Cd3ZnTe4 (space group I-42m) by rMS-RPBEl -> average volume per atom 34.0 Å³/atom
La3Ru2Cu4 (space group C2/m) by PET-MAD-S 1.6 (machine-learned potential) -> average volume per atom 20.7 Å³/atom
BaSr2CaS4 (space group Cmmm) by GAM -> average volume per atom 28.5 Å³/atom
yttrium aluminum gallium oxide Y4AlGa3O12 (space group P-1, #2) by HSE -> average volume per atom 10.8 Å³/atom